{"formula": "InMn2P2", "sg": "Cmmm, orthorhombic", "xc": "PET-OMat-S (machine-learned potential)", "remark": "not the ground state", "lowest Γ-point phonon frequency excluding acoustic modes (imaginary reported as negative) [cm-1]": -28.01}
{"formula": "Mg5Hf", "sg": "Cmmm, orthorhombic", "xc": "PBEsol", "lowest Γ-point phonon frequency excluding acoustic modes (imaginary reported as negative) [cm-1]": 146.0}
{"formula": "HgBr3", "sg": "C2, monoclinic", "xc": "PBEsol", "lowest Γ-point phonon frequency excluding acoustic modes (imaginary reported as negative) [cm-1]": 13.88}
{"formula": "SbFeO3", "sg": "Pm, monoclinic", "xc": "CHGNet 0.3.0 (machine-learned potential)", "remark": "not the ground state", "lowest Γ-point phonon frequency excluding acoustic modes (imaginary reported as negative) [cm-1]": -125.1}